r²SCAN+rVV10 predicts that an Al atom (in CH3Al; bonded to C, and to 4 Mo of the surface) of the adsorbed product of the step AlMe2* → AlMe* + Me* (earlier: AlMe3 monomer dissociates at its bond to Me) on bare Mo(110) (coverage 0.89 per nm²) (remark: the product may have lower forms) has an aluminum–carbon bond length of 1.96 Å, a closest Al–Mo contact distance to the surface of 2.57 Å, a max. Al-Mo bond length (adsorbate-substrate) of 3.08 Å and a vertical offset Δz from the highest non-H atom of the pre-adsorption surface of 2.1 Å.
ωB97X-D3(BJ) predicts that the TS of the protolysis RuF5(g) + N2H4(g) → Ru(NH2NH)F4(g) + HF(g) (doublet pathway) has a bond-breaking Ru···F distance of 2.05 Å, a Ru-F Mayer bond order (breaking bond) of 0.52, a bond-breaking H···N distance of 1.15 Å, a H-N Mayer bond order (breaking bond) of 0.63, a bond-forming Ru···N distance of 2.01 Å and a Mayer bond index for the forming Ru-N bond of 1.35.
DFT (r2SCAN) gives a Ga atom (neighbours O at 1.80, 1.82, 1.84 and 1.85 Å; nearest metal Ga at 2.83 Å; 2.65 Å from the defect) at interstitial H (charge 0; as H on metal; nearest metals Ga at 1.8 Å, Ga at 2.2 Å, Ga at 2.6 Å, Ga at 2.8 Å and Ga at 3.4 Å) in Ga2O3 in the amorphous phase (remark: a learned potential made the glass; this method's Ga and In couplings were 30 to 70% too small in two measured radicals; the isotropic part lacks core polarization; this form is never the stable one in HSE06) a ⁶⁹Ga isotropic HFC constant of -18.0 MHz, a principal ⁶⁹Ga hyperfine coupling constant of smallest magnitude of -17.7 MHz, a ⁶⁹Ga hyperfine tensor eigenvalue of second-largest magnitude of -17.7 MHz and a largest-magnitude principal value of the ⁶⁹Ga hyperfine tensor of -18.6 MHz.
transition-state theory on HSE06-D3(BJ)//r²SCAN+rVV10 gives the etch step (*Si)Ge(OH)3 + HF(g) → *SiH + GeF(OH)3(g) (HF breaking the last Ge-Si back bond) on Si(111), with one H on each top Si atom (1.15 nm² cell) (remark: r2SCAN+rVV10 missed its lab check on barriers) a log10 of the reaction rate per free site in s⁻¹ from the gas phase at 1 Torr and 25 °C of -24.6, a log10 of the reaction rate per free site in s⁻¹ from the gas phase at 1 Torr and 250 °C of -13.3, a log10 of the reaction rate per free site in s⁻¹ from the gas phase at 1 Torr and 600 °C of -7.2, a log10 of the rate constant in s⁻¹ for reaction from the adsorbed state at 25 °C of -22.9, a log10 of the rate constant in s⁻¹ for reaction from the adsorbed state at 250 °C of -7.9 and a log10 of the rate constant in s⁻¹ for reaction from the adsorbed state at 600 °C of 0.1.
harmonic transition-state theory on RPBE//rev-vdW-DF2 predicts that the elementary step SiCl3* + * → SiCl2* + Cl* on Ir(111) has a log10 of the forward rate constant in s⁻¹ at 200 °C of 6.7, a log10 of the forward rate constant in s⁻¹ at 300 °C of 7.7, a log10 of the forward rate constant in s⁻¹ at 400 °C of 8.4 and a common logarithm of the rate constant of the back reaction in s⁻¹ per site, at 300 °C and unit coverages of 5.8.
r²SCAN+rVV10//PBE0-D3(BJ) predicts that the gas-phase reaction Al(CH2CHCH2)(C2H5)2 → Al(CH2CHCH2)(C2H5) + C2H5 (remark: not checked against measurements) has a reaction enthalpy at 298 K of 272.6 kJ mol⁻¹.
transition-state theory on ωB97M-V//r²SCAN+rVV10 predicts that the reaction O-[C3H9Si]* + Ir(acac)3 → O-Ir(acac)2* + [C3H9Si]acac (Ir(acac)3 = tris(acetylacetonato)iridium) at a full inhibitor layer of (dimethylamino)trimethylsilane (bound by SiMe3(NMe2) + H* → SiC3H9* + C2H7N; 0.7 per nm²) on SiOCH, modeled as methylated amorphous SiO2 with 2.8 Si-CH3 and 1.4 OH per nm² (1.45 nm² supercell, gas pressure 10 Pa) (remark: not checked against measurements; crowded by its periodic images; from a constrained structure, not a true saddle; one patch of a glass that a learned potential made; the final products' energy is unknown; the slab may have a lower form; with estimated vibrations) has a log10 of the net rate per site in s⁻¹ at 150 °C, ignoring competing reactions of -39.7, a log10 of the net rate per site in s⁻¹ at 250 °C, ignoring competing reactions of -33.0 and a log10 of the net rate per site in s⁻¹ at 350 °C, ignoring competing reactions of -28.4.
HSE06 (partly with r²SCAN force constants) + T-matrix gives F on P's site in zinc-blende InP (space group F-43m) (neutral, F relaxed off the site, like an interstitial beside a vacancy) (remark: not checked against measurements; rough, as an atom is too loosely held to be harmonic) a ν_res for phonon scattering of 3.1 THz.
RPBE on r²SCAN+rVV10 geometries gives one Ag atom on defect-free freestanding single-layer 1T-PtS2 (remark: the same calculation in r2SCAN+rVV10 missed its lab check) an E_ads at the most favorable site, referenced to the isolated atom, positive for binding of 0.52 eV.
rev-vdW-DF2 gives SiH2N(C(CH3)(NCH3))(CH3) adsorbed on Si-terminated IrSi(011) (axes b < a < c) a nearest surface Si distance from adsorbate N of 1.85 Å, a nearest surface Ir distance from adsorbate Si of 2.33 Å, a nearest surface Ir distance from adsorbate H of 1.75 Å, a longest C-N bond length in the adsorbate of 1.47 Å, a length of the C–C bond in the adsorbed state of 1.50 Å and a length of the N–Si bond in the adsorbed state of 1.83 Å.
transition-state theory on rev-vdW-DF2//r²SCAN+rVV10 (no better than guessing on published processes) predicts that the initial uptake of tetrakis(dimethylamido)hafnium after the inhibitor bis(dimethylamino)dimethylsilane (100 Pa; a full layer wherever it stays) on clean C54-TiSi2(001) relative to a-HfO2 with a surface coverage of 6.7 OH nm⁻² (precursor supplied at 10 Pa) (remark: this method missed its lab check on sticking probabilities; first steps on ideal surfaces, not a film's selectivity; one patch of a glass that a learned potential made; the limits are for a further step that takes 1 s or no time; the slab has a lower form; this approach missed its lab check on selectivity; uptake on HfO2 is rough; uptake on TiSi2(001) may be too high) has a lower-bound estimate of the decadic logarithm of the uptake-rate ratio of TiSi2(001) to HfO2 at 150 °C of -10.5, a lower-bound estimate of the decadic logarithm of the uptake-rate ratio of TiSi2(001) to HfO2 at 250 °C of 12.5, a lower-bound estimate of the decadic logarithm of the uptake-rate ratio of TiSi2(001) to HfO2 at 350 °C of 12.3, a log10 of the TiSi2(001)/HfO2 uptake rate ratio, upper limit, at 150 °C of -2.9, a log10 of the TiSi2(001)/HfO2 uptake rate ratio, upper limit, at 250 °C of 18.7 and a log10 of the TiSi2(001)/HfO2 uptake rate ratio, upper limit, at 350 °C of 17.6.
r²SCAN+rVV10 gives the reaction Si-F + H2O → Si-OH + HF of one molecule with one Si-F bond in fluorosilicate glass (SiOF) with 7 atomic percent fluorine (model composition Si36F8O68) (single 1.58 Å bond chosen as typical, d(Si–F) = 1.58 Å and d(Si–O) = 1.60, 1.60, 1.63 Å at the attacked Si, leaving F coordinated to 1 Si) (remark: the glass is a bond-switching model) a ZPE(pre-reaction complex) − ZPE(free molecule) − ZPE(empty glass) of 0.07 eV, a zero-point energy (ZPE) contribution to the transition state energy, referenced to the isolated molecule and the empty glass of 0.00 eV and a ΔZPE of reaction (free gas + empty glass → reacted glass + gas-phase by-product) of -0.02 eV.
DFT (r2SCAN) gives a Ga atom (bonded to 5 O; to 4 O without the defect; 3.01 Å from the defect) at interstitial H (charge -1; as a hydroxyl; nearest metals Ga at 2.5 Å, In at 2.6 Å, In at 2.9 Å, Ga at 3.0 Å and In at 3.1 Å) in non-crystalline In-Ga oxide of metal composition In:Ga = 3:1 (remark: such values missed their lab check; a learned potential made the glass; metals trap two of the electrons, and in HSE06 such forms are almost never as stable as charge +1) a C_Q(⁷¹Ga) of 9.6 MHz and a η (EFG) of 0.76.
LDA on r²SCAN geometries gives the twin lamella with a thickness of 3d (d = interplanar spacing) on (111) in ZnTe (space group F-43m, #216) (for the pair of bounding faces) an electron potential-energy step across the fault, towards the cation face of -0.028 eV.
transition-state theory on rev-vdW-DF2//r²SCAN+rVV10 gives the reaction HfCp(NMe2)3 → Hf(C5H5)(NMe2)2* + NMe2* (HfCp(NMe2)3 = (cyclopentadienyl)tris(dimethylamido)hafnium) at a full inhibitor layer of ethanethiol (bound by EtSH → C2H5S* + ½ H2; 6.1 per nm²) on bare W(110) surface (1.48 nm² supercell, gas pressure 10 Pa) (remark: not checked against measurements; from a constrained structure, not a true saddle; the final products' energy is unknown; with estimated vibrations) a log10 of the net rate per site in s⁻¹ at 150 °C, ignoring competing reactions of -70.7, a log10 of the net rate per site in s⁻¹ at 250 °C, ignoring competing reactions of -58.6 and a log10 of the net rate per site in s⁻¹ at 350 °C, ignoring competing reactions of -50.3.
r²SCAN + transition-state theory with a kT/h prefactor predicts that the •Ga≡N3 defect near the interface of SiO2 on polar-face GaN (0.7 Å into the GaN from interface 1, the Ga face, (0001), of GaN against SiO2, total charge 0, reaction: Ga• + H2 → Ga-H + H) (remark: one path at one site in one model; the released atom ends up bonded, not free; the reactants have a lower arrangement; not checked against measurements) has a log10(k_forward [s⁻¹]), ZPE included, at 125 °C of 6.2 and a log10(k_forward [s⁻¹]), ZPE included, at 400 °C of 9.2.
r²SCAN+rVV10 gives AlHMe2 adsorbed on Ru(0001), with a full layer of H in fcc hollows (non-dissociative adsorption, θ = 0.99 nm⁻²) (remark: not checked against measurements; counts from the monomer, though the vapour can be largely dimers; a bond of the surface opens) an adsorption energy, negative when adsorption is favourable of -1.26 eV.
DFT (PBEsol) gives SrAu3In3 (space group Pmmn, #59) (structure optimized with r2SCAN, axes chosen so that c > b > a) a G/A (ballistic) across (111) of 0.454 ×10¹⁵ S/m².
RPBE gives a 5-atom Mo cluster on bare TiN(100) (lowest form found, unreacted with the surface) (remark: the same calculation in r2SCAN+rVV10 missed its lab check) a binding energy per atom relative to isolated adatoms (positive = bound) of 2.07 eV, an adatom detachment energy (one atom, final state an isolated adatom) of 2.33 eV, an excess energy per atom relative to the bulk metal of 1.89 eV, a cohesive energy per atom of the adsorbed cluster, including its bonding to the surface, vs. free atoms (positive = bound) of 3.76 eV and an E_3 + E_2 − EN (adsorbed clusters, N the total number of atoms) of 3.19 eV.
DFT (PBEsol) gives the 1/2⟨110⟩ dislocation with its line perpendicular to the Burgers vector in Rh (space group Fm-3m, #225) (b = 1/2⟨110⟩, line direction ⟨112⟩, slip plane (111), periodic dislocation dipole, core separation 24 Å) (remark: not checked against measurements) a lowest Voronoi volume change per atom with respect to the bulk, dislocation core of -3.2 %, an upper limit of the per-atom Voronoi volume change with respect to the perfect crystal, core region of 7.6 % and a 25%-to-75% width of the edge component of the disregistry of 10.4 Å.
r²SCAN+rVV10 gives EtSH adsorbed on fluorinated bixbyite Y2O3(111), with 3.1 bridging F per nm² (coverage 0.52 per nm², intact) (remark: at best metastable, as a reacted form is lower in r2SCAN+rVV10) a substrate deformation energy E_def,sub of 0.08 eV, a deformation energy of the adsorbate of 0.05 eV, an interaction energy of adsorbate and substrate frozen in their adsorbed geometries of -1.14 eV and an E_ads,nl (nonlocal dispersion part of the adsorption energy) of -0.29 eV.
LAK on r²SCAN geometries predicts that a Zn atom (bonded to 4 O; 3.36 Å from the defect) at an O vacancy holding two H (charge +2; as one H on metal and a hydroxyl; the missing O was bonded to 2 In and 1 Zn; nearest metals In at 2.1 Å, Zn at 2.1 Å, In at 2.2 Å, Ga at 2.9 Å and Zn at 3.4 Å) in InGaZnO4 quenched into the amorphous state at 3 K ps⁻¹ (remark: such values missed their lab check; a learned potential made the glass) has a ⁶⁷Zn quadrupole coupling constant (C_Q) of -27.5 MHz.
rev-vdW-DF2//r²SCAN+rVV10 predicts that hexafluoroacetylacetone (enol) adsorbed on fluorinated wurtzite ZnO(10-10), with 11.9 F per nm² (coverage 0.75 per nm², reacted: split into C5HO2F6 (on Zn) and H (on O), 1 O-H bond opened) (remark: not checked against measurements; the surface is metastable, as it has a lower form; other products may be lower) has an E_ads for reactive adsorption from the gas phase (negative if exothermic) of -0.72 eV.
DFT (PBEsol) gives monoclinic (P21/c) HfO2 with Sc on 6.25% of the cation sites and compensating vacancies on 1.56% of the O sites (clamped to the polar phase's (111) plane at -1% biaxial strain, in its own lowest orientation, one quasi-random Hf30Sc2O63 cell) (remark: not checked against measurements; the monoclinic phase is strongly distorted) a minimum pseudocubic lattice parameter of 5.038 Å, an intermediate axis length of the pseudocubic unit cell of 5.147 Å and a largest of the three pseudocubic cell lengths of 5.347 Å.
RPBE gives the Al vacancy on Al/Mo-terminated A15 Mo3Al(211) (lowest-energy termination, no surface reconstruction) (remark: not checked against measurements; its lowest form is Mo vacancy plus Mo on Al's site; this ideal face wouldn't be stable in equilibrium) an effective formation energy (stoichiometric bulk reference, 300 °C) of 1.42 eV.
ωB97M-V//ωB97X-D3(BJ) gives Y(SiH3)Cl2⁻(g) → Y(SiH3)Cl⁻(g) + Cl(g) (remark: not checked against measurements) a ΔE of dissociation at 0 K of 5.40 eV.
r²SCAN+rVV10 predicts that (Sc, Nb) co-doped monoclinic ZrO2 (P21/c) with 3.12% Sc and 3.12% Nb on the cation sites (zero external stress, random alloy modelled by one Zr30ScNbO64 SQS) has a mean Bader net atomic charge on scandium of 2.13 e, a mean Bader net atomic charge on zirconium of 2.68 e, a mean Bader net atomic charge on niobium of 2.87 e and a mean Bader net atomic charge on oxygen of -1.34 e.
ωB97M-V/SMD//B3LYP-D4 gives the ring opening of SiF2O(SiH2O)2 (a cluster model for strained SiO2) by HF in water at the Si–O bond of SiF2-O (associative attack at 1 molar etchant, with 3 more water molecules included explicitly) (remark: this method missed its lab check) a contribution of the gas-phase electronic energy to Δ‡G at T = 25 °C of 11.3 kJ mol⁻¹, an implicit solvation contribution to the free energy barrier at 25 °C of -25.0 kJ mol⁻¹, a ΔZPE‡ at 25 °C of 2.8 kJ mol⁻¹, a ΔH_therm contribution to ΔG‡(25 °C) of 0.0 kJ mol⁻¹ and a ΔG‡ − ΔH‡ at 25 °C (entropic term, −TΔS‡) of 51.8 kJ mol⁻¹.
RPBE-D3//r²SCAN+rVV10 gives TiF4(ads) on β-Si3N4(0001), surface termination 6.0 NH2/nm² + 6.0 NH/nm² (non-dissociative adsorption, θ = 0.67 nm⁻²) (remark: not checked against measurements) an adsorption energy, negative when adsorption is favourable of -1.08 eV.
transition-state theory on HSE06-D3(BJ)//r²SCAN+rVV10 gives the reaction O-H* + MoCl5 → O-MoCl4* + HCl at a full inhibitor layer of ethanethiol (bound by EtSH + OH* → C2H5S* + H2O; 4.5 per nm²), less one molecule per cell, on non-crystalline Al2O3 with 7.2 surface OH groups per square nanometer (1.11 nm² supercell, gas pressure 10 Pa) (remark: not checked against measurements; one patch of a glass that a learned potential made; the slab has a lower form; with estimated vibrations) an Arrhenius activation energy of the reaction from the adsorbed state at 400 °C of 0.80 eV, a log10 of the rate constant from the adsorbed state in s⁻¹ at 400 °C of 7.2, a log10 of the reverse rate constant in s⁻¹ at 400 °C of 8.0 and a log10 of the reactive sticking probability at 400 °C of -0.2.
r²SCAN+rVV10 gives the reaction SiH2* → SiH* + H* (decomposition of an adsorbed fragment; the group's H moves to a surface Si atom that is bonded to its site) bridging neighbouring atoms of two dimers in one row (Ge and Ge) on otherwise clean Si(001)-2×1 (2.36 nm² cell) a d(H–Si) at the TS (bond formed) of 1.80 Å, a d(Si–H) at the TS (bond cleaved) of 1.71 Å and a minimum possible magnitude of the imaginary frequency at the saddle point of 373 cm^-1.
r²SCAN-D4//PBE0-D3(BJ) gives the gas-phase reaction Pt(iPr-amd)2 + H2O → Pt(OH)(iPr-amd) + HiPr-amd (iPr-amd: N,N'-diisopropylacetamidinato) (remark: not checked against measurements; the saddle lies below the separated products; the barrier from the reactants' complex may be much higher) a single-step enthalpy barrier at 298 K from separated reactants of 55.2 kJ mol⁻¹.